First-principles data

We ran r²SCAN on a (0 0 1)-oriented TiO(SO₄)·H₂O surface (No. 19) (O-terminated, with OH beneath) and found that its surface energy per unit area is 0.62 J m⁻².